[PET-OMat-S (machine-learned potential)] tetragonal V5RuSi2 (P-4m2, #115), v_Ru^{0}, relative to the pure elements, supercell of 32 atoms: ΔE_f = 3.24 eV
[r²SCAN] Si6C5Ge (C222), neutral Ge-on-Si antisite (3-fold site), 72-atom cell, from the pure elements: ΔE_f = 0.95 eV
[PBEsol] trigonal MgLaNi2Ga2 (P-3m1, #164), V_Ga^{0}, relative to the pure elements, supercell of 24 atoms: ΔE_f = 2.28 eV
[r2SCAN+D3(BJ)-ATM] triclinic Hg2Zn5Se2Te5 (P1, #1), Hg_i^{0}, relative to the pure elements, supercell of 28 atoms: ΔE_f = 1.89 eV